compound; symmetry; system; theory; defect formation energy [eV]
WPdNi2Ge2; P4mm; neutral Ge-on-Pd antisite, 24-atom cell, from the pure elements; DFT (PBEsol); 1.22
orthorhombic Y3GaN; Cmcm, No. 63; neutral vacant N site, 30-atom host supercell, chemical potentials taken from the elemental phases; DFT (PBEsol); 4.02